bixbyite In2O3 (space group Ia-3), nitrogen dopant on an oxygen site (N_O), charge +2, spin 1/2, about C1 symmetry, nucleus: In with 5 O at 2.11 to 2.23 Å and 1 N at 2.32 Å, 2.32 Å from the atom with the most spin by HSE (remark: the isotropic part lacks core polarization) -> principal ¹¹⁵In hyperfine value (smallest in size) -94.5 MHz, principal ¹¹⁵In hyperfine value (middle in size) -101 MHz, principal ¹¹⁵In hyperfine value (largest in size) -103 MHz
ZB InP, sodium dopant on an indium site (Na_In), charge -1, spin 1/2, about C3v symmetry, nucleus: In with 4 P at 2.50 to 2.58 Å, 5.17 Å from the atom with the most spin, mean of 6 alike by HSE (remark: the isotropic part lacks core polarization) -> principal ¹¹⁵In hyperfine value (smallest in size) -5.67 MHz, principal ¹¹⁵In hyperfine value (middle in size) -5.95 MHz, principal ¹¹⁵In hyperfine value (largest in size) -6.44 MHz